amorphous Si2N2O, reaction Si-O + H2 → Si-H + H-O of one molecule with one Si-O bond, at one 1.68 Å bond picked for a low product, with the attacked Si bonded to 3 O and 1 N, and the leaving O to 2 Si at an angle of 89° to the bond by PBE0-D3(BJ) on r2SCAN+rVV10 geometries (remark: a learned potential made the glass) → calculated gap of the cell at Γ (before the molecule comes) 4.96 eV, calculated gap of the cell at Γ (with the molecule beside it, before it reacts) 5.01 eV, calculated gap of the cell at Γ (at the transition state) 5.00 eV, calculated gap of the cell at Γ (in the product) 4.99 eV
SiOCN glass (H atomic fraction 11%, model stoichiometry Si40O40N18C10H14), reaction Si-N + HF → Si-F + H-N of one molecule with one Si-N bond, attack at Si bearing 2 O and 2 N, one 1.72 Å bond chosen as representative, leaving N attached to 3 Si with its other bonds 118° and 118° from it by PBE0-D3(BJ) on r2SCAN+rVV10 geometries (remark: the glass is a bond-switching model; the highest of 2 saddles; the attacked bond doesn't fully break) → calculated gap of the cell at Γ (at the transition state) 6.21 eV
phosphosilicate glass with one P to eight Si (modelled as Si32P4O74), reaction Si-O + NH3 → Si-NH2 + H-O of one molecule with one Si-O bond, at one 1.65 Å bond picked for a low transition state, with the attacked Si bonded to 4 O, and the leaving O to 1 P and 1 Si at an angle of 153° to the bond by r2SCAN+rVV10 (remark: the glass is a bond-switching model; the highest of 2 saddles) → calculated gap of the cell at Γ (at the transition state) 4.72 eV
carbon-doped oxide (SiCOH) with two CH3 for every three Si (amorphous Si27C18O45H54 model), reaction Si-CH3 + H2S → Si-SH + CH4 of one molecule with one Si-CH3 bond, single typical site: bond length 1.85 Å, Si under attack with 3 O and 1 C neighbors, departing C with 3 H and 1 Si neighbors and angles to the bond of 108°, 112° and 113° by PBE0-D3(BJ) on r2SCAN+rVV10 geometries (remark: the glass is a bond-switching model) → calculated gap of the cell at Γ (before the molecule comes) 7.91 eV, calculated gap of the cell at Γ (with the molecule beside it, before it reacts) 6.75 eV, calculated gap of the cell at Γ (at the transition state) 5.74 eV, calculated gap of the cell at Γ (in the product) 6.73 eV
non-crystalline TiO2, reaction Ti-O + H2 → Ti-H + H-O of one molecule with one Ti-O bond, attack on Ti bonded to 5 O, cleaving one 1.82 Å bond to O that bridges 2 Ti at 146°, site chosen for low product energy by PBE0-D3(BJ) on r2SCAN+rVV10 geometries (remark: a learned potential made the glass) → calculated gap of the cell at Γ (before the molecule comes) 4.96 eV, calculated gap of the cell at Γ (with the molecule beside it, before it reacts) 4.94 eV
amorphous MgSiO3, reaction Si-O + NH3 → Si-NH2 + H-O of one molecule with one Si-O bond, at one 1.63 Å bond picked as typical, with the attacked Si bonded to 4 O, and the leaving O to 2 Si at an angle of 125° to the bond by PBE0-D3(BJ) on r2SCAN+rVV10 geometries (remark: a learned potential made the glass) → calculated gap of the cell at Γ (before the molecule comes) 6.18 eV, calculated gap of the cell at Γ (with the molecule beside it, before it reacts) 6.21 eV, calculated gap of the cell at Γ (at the transition state) 6.25 eV, calculated gap of the cell at Γ (in the product) 6.18 eV
non-crystalline Hf2Si2O5N2, reaction Hf-N + HF → Hf-F + H-N of one molecule with one Hf-N bond, at one 2.33 Å bond picked for a low transition state, with the attacked Hf bonded to 3 N and 2 O, and the leaving N to 2 Si and 2 Hf at angles of 85°, 87° and 141° to the bond by PBE0-D3(BJ) on r2SCAN+rVV10 geometries (remark: a learned potential made the glass; the molecule falls apart with no barrier; the attacked bond doesn't fully break) → calculated gap of the cell at Γ (in the product) 4.78 eV
hydrogenated a-SiCN containing 39 atom % H (Si36N22C28H54 supercell), reaction Si-H + HF → Si-F + H2 of one molecule with one Si-H bond, at one 1.49 Å Si–H bond selected for a low transition-state energy, attacked Si coordinated by 1 H, 2 N and 1 C, leaving H by 1 Si by PBE0-D3(BJ) on r2SCAN+rVV10 geometries (remark: the glass is a bond-switching model) → calculated gap of the cell at Γ (before the molecule comes) 5.49 eV, calculated gap of the cell at Γ (with the molecule beside it, before it reacts) 5.58 eV, calculated gap of the cell at Γ (in the product) 5.59 eV
amorphous silicon oxycarbide with 9% C and no H (modelled as Si42C10O64), reaction Si-O + H2O → Si-OH + H-O of one molecule with one Si-O bond, at one 1.68 Å bond picked for a low transition state and for a low product, with the attacked Si bonded to 3 O and 1 C, and the leaving O to 2 Si at an angle of 125° to the bond by PBE0-D3(BJ) on r2SCAN+rVV10 geometries (remark: the glass is a bond-switching model) → calculated gap of the cell at Γ (before the molecule comes) 7.16 eV, calculated gap of the cell at Γ (with the molecule beside it, before it reacts) 7.12 eV, calculated gap of the cell at Γ (at the transition state) 7.31 eV, calculated gap of the cell at Γ (in the product) 7.41 eV
non-crystalline Al2O3, reaction Al-O + H2S → Al-SH + H-O of one molecule with one Al-O bond, one site selected for a low-lying transition state and product, d(Al–O) = 1.88 Å, ∠Al–O–Al = 94° and 131° involving this bond, attacked Al with 5 O neighbors, leaving O with 3 Al by PBE0-D3(BJ) on r2SCAN+rVV10 geometries (remark: a learned potential made the glass; the attacked bond doesn't fully break) → calculated gap of the cell at Γ (in the product) 6.03 eV
non-crystalline HfSiO4, reaction Si-O + H2O → Si-OH + H-O of one molecule with one Si-O bond, attack on Si bonded to 4 O, cleaving one 1.68 Å bond to O that bridges 2 Si at 130°, site chosen for low product energy by r2SCAN+rVV10 (remark: a learned potential made the glass) → calculated gap of the cell at Γ (before the molecule comes) 4.79 eV, calculated gap of the cell at Γ (with the molecule beside it, before it reacts) 4.86 eV, calculated gap of the cell at Γ (at the transition state) 4.38 eV, calculated gap of the cell at Γ (in the product) 4.92 eV
low-k organosilicate glass (SiCOH) with a 1:1 CH3:Si ratio (Si22C22O33H66 supercell), reaction Si-CH3 + H2 → Si-H + CH4 of one molecule with one Si-CH3 bond, single typical site: bond length 1.84 Å, Si under attack with 3 O and 1 C neighbors, departing C with 3 H and 1 Si neighbors and angles to the bond of 111°, 111° and 111° by PBE0-D3(BJ) on r2SCAN+rVV10 geometries (remark: the glass is a bond-switching model) → calculated gap of the cell at Γ (before the molecule comes) 7.60 eV, calculated gap of the cell at Γ (with the molecule beside it, before it reacts) 7.66 eV, calculated gap of the cell at Γ (at the transition state) 6.38 eV, calculated gap of the cell at Γ (in the product) 7.61 eV